| formula | symmetry | case | method | remark | result |
|---|---|---|---|---|---|
| rhombohedral Nb3HfO6 | No. 148 | - | DD-RSH-CAM | - | calculated largest spacing between adjacent energy levels near the Fermi level 2.422 eV; calculated energy gap between occupied and unoccupied states 2.422 eV |
| triclinic Ni4Pt7 | No. 2 | (100) slab, 13.6 Å film | PBEsol | - | surface energy 2.26 J/m^2 |
| triclinic AlGaInP3 | No. 1 | neutral point defect P_{i}, 24-atom cell | HSE06 | doubtful | total magnetic moment per cell 0.500 Bohr magnetons; largest atomic spin magnetic moment 0.101 Bohr magnetons |
| orthorhombic PtNa2Se2 | No. 36 | - | MS1 | - | calculated largest spacing between adjacent energy levels near the Fermi level 1.177 eV; calculated energy gap between occupied and unoccupied states 1.177 eV |
| cubic Ti3ZrN | No. 221 | neutral point defect V_{Zr}, 35-atom cell, from the pure elements | r2SCAN | - | energy of formation 2.39 eV |
| tetragonal RuLaBa2S2O4 | No. 139 | - | PBEsol | not the ground state | N(E) within ~0.4 eV of E_F 0.323 states/eV per atom; spin polarization near the Fermi level -23.98 %; largest atomic spin magnetic moment 1.300 Bohr magnetons |
| SrLa2AlO | P2/m | B substituting for O, 1 in 6 | optB88-vdW | - | N(E) within ~0.4 eV of E_F 0.670 states/eV per atom |
| hexagonal InCa3N3 | No. 176 | (0001) slab, 10.0 Å film | HSE06 | - | calculated direct band gap 1.794 eV |